Computed values

Formula  Space group  Functional  Result
rhombohedral Ca₂Pt₆SnB  R3̄m  r²SCAN  elastic stiffness C11 207 GPa; elastic stiffness C12 77.7 GPa; elastic stiffness C13 109 GPa; elastic stiffness C33 206 GPa; elastic stiffness C44 48.4 GPa; elastic stiffness C14 -16.2 GPa
monoclinic Rb₂Mn₂C₁₂O₁₂·2H₂O  P2₁/c  r2SCAN+rVV10  elastic stiffness C11 66.3 GPa; elastic stiffness C12 22.6 GPa; elastic stiffness C13 36.7 GPa; elastic stiffness C22 58.2 GPa; elastic stiffness C23 28.0 GPa; elastic stiffness C33 113 GPa
4BS (Pb₅O₄(SO₄))  -  r²SCAN  elastic stiffness C46 2.7 GPa
rhombohedral TaW₂Se₄S₂  R3m  r2SCAN+rVV10  elastic stiffness C11 205 GPa; elastic stiffness C12 51.8 GPa; elastic stiffness C13 10.6 GPa; elastic stiffness C33 51.6 GPa; elastic stiffness C44 14.2 GPa; elastic stiffness C14 1.1 GPa